Simulation summary

Formula & Space group & Case & Method & Remark & Principal ¹³⁹La hyperfine coupling of smallest magnitude [MHz] & Intermediate-magnitude principal value of the ¹³⁹La hyperfine tensor [MHz] & Largest-magnitude principal value of the ¹³⁹La hyperfine tensor [MHz] \\
\hline
hexagonal lanthanum(III) oxide & #164 & Al_La-v_O, charge +1, spin 1/2, on the O site with 6 La at a mean 2.73 Å, about Cs symmetry, nucleus: La with 7 O at 2.32 to 2.73 Å, 7.43 Å from the atom with the most spin, mean of 2 alike & HSE06 & the isotropic part lacks core polarization & 10.6 & 10.9 & 11.3 \\
hafnon (hafnium orthosilicate) & - & F_O-La_Hf, charge -1, spin 1/2, about Cs symmetry, nucleus: La with 7 O at 2.31 to 2.46 Å and 1 F at 2.42 Å, part of the defect, 4.18 Å from the atom with the most spin & HSE06 & this charge is never the stable one; the isotropic part lacks core polarization & 0.14 & 0.16 & 0.29 \\
HfZrO4 & Pc & La on Zr's site next to Ti on Hf's site, polar orthorhombic phase, Hf and Zr in alternate (001) planes, charge 0, spin 1/2, about C1 symmetry, nucleus: La with 8 O at 2.31 to 2.82 Å, part of the defect, 4.44 Å from the atom with the most spin & HSE06 & a lower, rearranged state exists; the isotropic part lacks core polarization & 38.6 & 39.0 & 118 \\